Ni4SeS3 (space group P-6m2, #187) / DFT (r2SCAN) / max. atomic moment 1.23 μB / magnetization 0.00 T
ScNiZn3Bi4 (space group P3) / r2SCAN+rVV10 (remark: the magnetic order is undecided) / max. atomic moment 0.17 μB / magnetization 0.00 T / magnitude of the spin polarization at the Fermi level 3 % / lowest energy among non-FM spin configurations, referenced to FM 2 meV per magnetic atom
Cs2NiO3 (space group Cmcm, #63) / DFT (r2SCAN) / max. atomic moment 1.79 μB / magnetization 0.00 T / lowest energy among non-FM spin configurations, referenced to FM -416 meV per magnetic atom
TiGeMoO6 (space group Pna21) / r2SCAN+U / max. atomic moment 1.07 μB / magnetization 0.00 T / lowest energy among non-FM spin configurations, referenced to FM -75 meV per magnetic atom
Ca4C3 (space group P2/m) / DFT (r2SCAN) / max. atomic moment 0.03 μB / magnetization 0.02 T / magnitude of the spin polarization at the Fermi level 21 %
Ni7Fe10TiO24 (space group C2/m, #12) / DFT (r2SCAN) / max. atomic moment 3.77 μB / magnetization 0.00 T / lowest energy among non-FM spin configurations, referenced to FM -229 meV per magnetic atom
NiSn2O5 (space group P6_3/mmc, #194) / r2SCAN+U+rVV10 / max. atomic moment 1.65 μB / magnetization 0.00 T / magnitude of the spin polarization at the Fermi level 0.00 % / lowest energy among non-FM spin configurations, referenced to FM -73 meV per magnetic atom
BaRuF5 (space group P21/c) / DFT (r2SCAN) (remark: the magnetic order is undecided) / max. atomic moment 0.68 μB / magnetization 0.12 T / lowest energy among non-FM spin configurations, referenced to FM 0.0 meV per magnetic atom